Calculated properties

ZrN/HfO$_{2}$ (1.8 nm)/SiO$_{2}$ (0.7 nm) stack with 3 Zr in the cap plane, 3 vacancies in the oxygen plane and 4 vacancies in the contact plane by VASP (PBE) => threshold voltage (Vt) 0.0845 V, log₁₀(J$_{gate}$) -2.95 A/cm², channel sheet charge density 9.65 10¹²/cm², effective metal work function 4.29 eV
TiC on 1.8 nm HfO2 and 0.7 nm SiO2, oxygen plane with 3 vacant, contact plane with 4 vacant by our DFT code (r²SCAN) => threshold voltage (Vt) 0.841 V, log₁₀(J$_{gate}$) -8.64 A/cm², channel sheet charge density 0.00364 10¹²/cm², effective metal work function 5.05 eV
MoC on 2.8 nm HfO2 and 0.4 nm SiO2, cap plane with 2 Al, oxygen plane with 1 N by our DFT code (LDA) => threshold voltage (Vt) 0.277 V, log₁₀(J$_{gate}$) -6.60 A/cm², effective metal work function 4.48 eV, interfacial work of separation 7.02 J/m²
TaC on 1.8 nm HfO2 and 0.5 nm SiO2, cap plane with 2 Y, contact plane with 4 Hf by our DFT code (LDA) => threshold voltage (Vt) -0.229 V, log₁₀(J$_{gate}$) -0.562 A/cm², effective metal work function 3.97 eV, interfacial work of separation 6.53 J/m²